DFT results

| Crystal | Space group | Case | Theory | Remark | Result |
|---|---|---|---|---|---|
| PZT 50/50 | #160 | F_i | DD-RSH-CAM | the guest may have taken a host atom's site | shortest F–Ti separation, defect charge +1 2.06 angstrom |
| macedonite (lead titanate) | - | F_i | DD-RSH-CAM | the guest may have taken a host atom's site | shortest F–Ti separation, defect charge +2 1.84 angstrom; shortest F–Ti separation, defect charge +1 1.85 angstrom |